Computed values

compound & symmetry & functional & result \\
\hline
BaSrGdNbO6 & P-1 & r2SCAN meta-GGA & hole mass (at 8° from b) 2.3 m_e; hole mass (at 20° from [10−1]) 2.5 m_e; hole mass (at 4° from [101]) 3.0 m_e \\
BaPdUO6 & P-31c & r2SCAN meta-GGA & hole mass (in the ab plane) 1.9 m_e; hole mass (along c) 1.6 m_e \\
zinc iron aluminum oxide (ZnFeAlO₄) & Imma, No. 74 & r2SCAN+U & hole mass (along a) 0.79 m_e; hole mass (along c) 33 m_e \\
sodium lead neptunium selenide (Na₂Pb₃NpSe₆) & C2/m, No. 12 & r2SCAN+rVV10 & hole mass (at 2° from c) 0.51 m_e; hole mass (at 2° from the normal to the bc plane) 1.4 m_e; hole mass (along b) 1.8 m_e \\
potassium yttrium titanium oxide (KYTi₂O₆) & C2/c, No. 15 & r2SCAN meta-GGA & hole mass (at 15° from a) 2.4 m_e; hole mass (along b) 2.6 m_e; hole mass (at 15° from the normal to the ab plane) 4.8 m_e \\
Na2CuMgBr5 & Cmc21 & r2SCAN+rVV10 & hole mass (along a) 1.6 m_e; hole mass (along c) 4.4 m_e \\
Sc₂(SeO₃)₂(SeO₄) & P2₁/c, No. 14 & r2SCAN meta-GGA & hole mass (along b) 2.8 m_e; hole mass (at 5° from a) 6.8 m_e; hole mass (at 5° from the normal to the ab plane) 39 m_e \\
CaHf(PO₄)₂ & Pnma, No. 62 & r2SCAN meta-GGA & hole mass (along b) 1.4 m_e; hole mass (along a) 5.8 m_e; hole mass (along c) 18 m_e \\
CdPH & Ama2, No. 40 & r2SCAN meta-GGA & hole mass (along a) 0.14 m_e; hole mass (along b) 1.1 m_e; hole mass (along c) 1.1 m_e \\
C₂H₁₂F₆N₆Zr & P-1, No. 2 & r2SCAN+rVV10 & hole mass (at 20° from the normal to the bc plane) 4.2 m_e; hole mass (at 10° from [011]) 22 m_e; hole mass (at 20° from [01−1]) 39 m_e \\
Rb4SiSe4 & P42/nmc & r2SCAN+rVV10 & hole mass (in the ab plane) 6.8 m_e; hole mass (along c) 16 m_e \\
Cs2IrO2Cl4 & I4/mmm & r2SCAN+rVV10 & hole mass (in the ab plane) 20 m_e; hole mass (along c) 36 m_e \\
C₅H₅NO₄S & P2₁2₁2₁, No. 19 & r2SCAN+rVV10 & hole mass (along b) 10 m_e; hole mass (along a) 16 m_e; hole mass (along c) 42 m_e \\
LiGaW2O8 & P2/c & r2SCAN meta-GGA & hole mass (at 15° from the normal to the ab plane) 3.6 m_e; hole mass (at 15° from a) 6.6 m_e; hole mass (along b) 7.0 m_e \\
InAtBr & Cm & r2SCAN+rVV10 & hole mass (at 16° from a) 1.1 m_e; hole mass (along b) 1.5 m_e; hole mass (at 16° from the normal to the ab plane) 2.6 m_e \\
Hf₂ON₂ & P1, No. 1 & r2SCAN meta-GGA & hole mass (at 26° from [011]) 0.76 m_e; hole mass (at 10° from a) 1.4 m_e; hole mass (at 6° from [01−1]) 3.6 m_e \\
BaY2PdSe4 & Cmcm & r2SCAN+rVV10 & hole mass (along a) 0.54 m_e; hole mass (along c) 1.2 m_e; hole mass (along b) 6.9 m_e \\
francium barium zinc fluoride (FrBa₂Zn₂F₉) & R3m, No. 160 & r2SCAN meta-GGA & hole mass (in the ab plane) 6.0 m_e \\
yttrium bismuth iron oxide (Y₂BiFeO₇) & Imma, No. 74 & r2SCAN+U & hole mass (along a) 1.4 m_e; hole mass (along b) 1.8 m_e; hole mass (along c) 12 m_e \\
iron hafnium chloride (FeHfCl₆) & C2/c, No. 15 & r2SCAN+U+rVV10 & hole mass (along a) 6.8 m_e \\
Ag₆Au₂Se₃S & C2, No. 5 & r2SCAN meta-GGA & hole mass (normal to the ab plane) 0.81 m_e; hole mass (along b) 0.95 m_e; hole mass (along a) 1.1 m_e \\
C₆H₈CdCl₂N₂ & P2₁/m, No. 11 & r2SCAN+rVV10 & hole mass (at 11° from [101]) 2.3 m_e; hole mass (along b) 3.7 m_e; hole mass (at 18° from [10−1]) 4.0 m_e \\
C₁₉H₁₈ClNO & P-1, No. 2 & r2SCAN+rVV10 & hole mass (at 9° from [110]) 4.1 m_e; hole mass (at 17° from a) 12 m_e \\
potassium calcium chromium oxide (KCaCrO₄) & P2₁/m, No. 11 & r2SCAN+U & hole mass (along b) 4.2 m_e; hole mass (at 8° from a) 48 m_e \\
MgIn6WO12 & P-1 & r2SCAN+U & hole mass (at 4° from [1−11]) 14 m_e; hole mass (at 17° from [10−1]) 20 m_e \\
Ba₂Cu₄Te₄O₁₁Cl₄ & P-1, No. 2 & r2SCAN meta-GGA & hole mass (at 12° from b) 15 m_e \\
C₁₁H₂₁N₂O₅P & P2₁, No. 4 & r2SCAN+rVV10 & hole mass (along b) 14 m_e; hole mass (at 9° from the normal to the bc plane) 21 m_e \\
strontium magnesium hydride (SrMg₂H₆) & P4/mmm, No. 123 & r2SCAN meta-GGA & hole mass (in the ab plane) 0.66 m_e; hole mass (along c) 0.71 m_e \\
Ac(SeO₄)Cl & C2/m, No. 12 & r2SCAN meta-GGA & hole mass (along c) 0.74 m_e \\
Lu₂(SO₄)₃ & R-3c, No. 167 & r2SCAN meta-GGA & hole mass (in the ab plane) 10 m_e; hole mass (along c) 12 m_e \\
C₁₃H₂₀O₄ & C2, No. 5 & r2SCAN+rVV10 & hole mass (along a) 4.0 m_e; hole mass (along b) 5.9 m_e \\
BaF2 & P63/mmc & r2SCAN meta-GGA & hole mass (in the ab plane) 12 m_e; hole mass (along c) 1.4 m_e \\